aqueous cleavage of the Ge-Ge bond of Ge(GeH3)(OH)2-GeH3 (a cluster model of germanium) by HF with acetic acid, associative route in 1 M pre-associated etchant with 3 extra explicit solvent waters; ωB97M-V/C-PCM//B3LYP-D4 (remark: this method missed its lab check); ΔG of the reactant complex vs. separated reactants (25 °C) 11.0 kJ/mol; G(TS1) − ΣG(isolated reactants) at 25 °C (Ge–F bond formation and 2 H transfers) 56.0 kJ/mol; G(first intermediate, adduct) − G(separated reactants) at 25 °C 6.0 kJ/mol; Gibbs free energy of TS2 (Ge–Ge cleavage and H transfer) relative to the separated reactants at 25 °C 129.4 kJ/mol; relative Gibbs energy ΔG of INT2 (bond cleaved, incoming group bound to the central atom, 25 °C, separated reactants as zero) 125.3 kJ/mol; relative free energy of TS3 (2 H transfers, 25 °C, isolated reactants = 0) 144.8 kJ/mol